Simulation summary

Formula & Space group & Case & Method & Density of states within about 0.2 eV of the Fermi level [states/eV per atom] \\
\hline
Ca2Cu3O5 & Cmmm & (100) surface, 5.8 Å film & WC & 0.360 \\
ScTi2PtN(100) surface & I4/mcm & 8.5 Å film & r2SCAN+SOC & 0.560 \\